When tin niobate (SnNb2O6) [C2/c, No. 15] is calculated with r2SCAN, the conduction-band density of states effective mass is 5.42 m_e, the effective electron mass m_n* in the direction of lowest mass is 1.75 m_e, the electron effective mass in the heaviest direction is 4.66 m_e, the splitting between the lowest and next conduction bands at the conduction band minimum is 0.49 eV, the hole DOS mass is 1.77 m_e and the effective hole mass m_h* along the direction of smallest mass is 0.47 m_e.